DFT results

When a-Hf₀.₅La₀.₃₈Al₀.₁₂O₁.₇₅ is calculated with DFT (r2SCAN) (remark: a learned potential made the glass), the low-frequency dielectric constant is 20.1.